r2SCAN meta-GGA gives interstitial H near the interface of SiO2 on Si(001) (model 2) (0.1 Å into the Si from interface 2, bonded to 2 Si at charge +1, bonded to 1 Si at charge -1) (remark: one site in one model; shallow levels aren't counted) a stable charge state at the Si VBM of 1 e and a stable charge state at the Si CBM of 0.00 e.

HISS gives H_i close to the Si(001)–Si4O5N2 boundary (interface 1, 5.5 Å deep in Si, 2 bonded Si neighbours when charged +1, 1 when charged -1) (remark: one site in one model; shallow levels aren't counted; its depth differs with its charge) a stable charge state at the Si VBM of 1 e and a stable charge state at the Si CBM of -1 e.

TASK gives a Si dangling bond (backed by three Si, a centre of the Pb family) near the interface of Si(110)/SiO2/HfO2 system (interface 4 (lower Si(110) face in contact with SiO2), 0.9 Å into the Si) (remark: one site in one model; shallow levels aren't counted) a stable charge state at the Si VBM of 0.00 e and a stable charge state at the Si CBM of -1 e.

TASK predicts that Si dangling bond back-bonded to two Si and one O near the HfO2/Si(001) interface (interface 2 (lower Si(001) face in contact with HfO2), 0.6 Å into the Si) (remark: one site in one model; shallow levels aren't counted) has a stable charge state at the Si VBM of 0.00 e and a stable charge state at the Si CBM of -1 e.

HSE06 hybrid DFT gives N-vacancy defect near the interface between Si3N4 and Si(001) (a-Si3N4 side, 0.2 Å from interface 2, site with 3 Si nearest neighbors) (remark: one site in one model; shallow levels aren't counted; a nearby site is lower; a lower state of another sort isn't counted) a stable charge state at the Si VBM of 3 e and a stable charge state at the Si CBM of -1 e.

TASK predicts that interstitial H near the interface of Hf0.5Zr0.5O2/SiO2 on Si(001) (6.5 Å into the Si from interface 1, the upper (001) face of Si against SiO2, bonded to 2 Si at charge +1, bonded to 1 Si at charge -1) (remark: one site in one model; shallow levels aren't counted; its depth differs with its charge) has a stable charge state at the Si VBM of 1 e and a stable charge state at the Si CBM of -1 e.